DFT results

compound & space group & functional & result \\
\hline
Y$_{2}$GeCl$_{2}$ & P$\bar{3}$m1 & r²SCAN+rVV10 shifted to the HSE06 gap & RI at 589 nm (polarization ⊥ c) 2.06; c-axis refractive index at 589 nm 3.19 \\
C32H32CuN2O10 & P-1 & r²SCAN+rVV10 shifted to the HSE06 gap & refractive index approximately perpendicular to (001) at a wavelength of 589 nm 1.62; index of refraction at 38° to the a-axis for a wavelength of 589 nm 1.74; refractive index at 589 nm in a direction 27° from the b axis 2.00 \\
RbLiTiO3 & Cmcm & r²SCAN shifted to the HSE06 gap & index of refraction for a-polarized light (589 nm) 1.84; index of refraction for b-polarized light (589 nm) 1.94; c-axis refractive index at 589 nm 1.92 \\
Ca2InOsO6 & P21/c & r²SCAN shifted to the HSE06 gap & n(589 nm) at 61° from c 2.25; n(589 nm) at 31° from c 2.26; refractive index at 589 nm in a direction 18° from the b axis 2.34 \\
In$_{2}$ZnCu$_{2}$S$_{5}$ & Cm & r²SCAN shifted to the HSE06 gap & index of refraction for b-polarized light (589 nm) 2.65; index of refraction at 46° to the a-axis for a wavelength of 589 nm 2.80; n(589 nm) at 31° from c 2.83 \\
ErNdSe$_{3}$ & Cmcm & r²SCAN+rVV10 shifted to the HSE06 gap & index of refraction for a-polarized light (589 nm) 3.26; index of refraction for b-polarized light (589 nm) 3.06; c-axis refractive index at 589 nm 3.00 \\
RhCsF$_{4}$ & P$\bar{1}$ & r²SCAN shifted to the HSE06 gap & refractive index at 589 nm in a direction 31° from the b axis 1.58; n(589 nm) at 50° from c 1.62; index of refraction at 17° to the a-axis for a wavelength of 589 nm 1.63 \\
RbCuS$_{2}$O$_{8}$ & P$\bar{1}$ & r²SCAN shifted to the HSE06 gap & refractive index at 589 nm in a direction 58° from the b axis 1.67; index of refraction at 41° to the a-axis for a wavelength of 589 nm 2.87; refractive index at 589 nm in a direction 34° from the b axis 3.44 \\
BaPb$_{2}$C$_{2}$O$_{6}$F$_{2}$ & R$\bar{3}$m & r²SCAN+rVV10 shifted to the HSE06 gap & RI at 589 nm (polarization ⊥ c) 2.01; c-axis refractive index at 589 nm 1.82 \\
ordered Ba$_{0.5}$Sr$_{0.5}$AgP & P$\bar{3}$m1, trigonal & r²SCAN+rVV10 shifted to the HSE06 gap & RI at 589 nm (polarization ⊥ c) 4.26; c-axis refractive index at 589 nm 3.88 \\
K2BaP2O7 & R32 & r²SCAN shifted to the HSE06 gap & RI at 589 nm (polarization ⊥ c) 1.55; c-axis refractive index at 589 nm 1.54 \\
SrMnF5 & C2/c & r²SCAN+U shifted to the HSE06 gap & c-axis refractive index at 589 nm 1.43; index of refraction for b-polarized light (589 nm) 1.47; index of refraction for 589 nm light polarized perpendicular to the bc-plane 1.51 \\
C26H20N2O2S4 & P-1 & r²SCAN+rVV10 shifted to the HSE06 gap & refractive index at 589 nm in a direction 32° from the b axis 1.70; index of refraction at 42° to the a-axis for a wavelength of 589 nm 2.71; n(589 nm) at 41° from c 3.39 \\
ULi$_{2}$Cs$_{2}$Se$_{4}$ & C2/m & r²SCAN+rVV10 shifted to the HSE06 gap & n(589 nm) at 4° from c 2.11; refractive index (589 nm, nearly ⊥ bc plane) 2.22; index of refraction for b-polarized light (589 nm) 2.23 \\
K$_{2}$TeF$_{6}$ & P4$_{2}$/mnm & r²SCAN shifted to the HSE06 gap & RI at 589 nm (polarization ⊥ c) 1.53; c-axis refractive index at 589 nm 1.54 \\
CaTlSeI & R3m & r²SCAN+rVV10 shifted to the HSE06 gap & RI at 589 nm (polarization ⊥ c) 2.48; c-axis refractive index at 589 nm 2.57 \\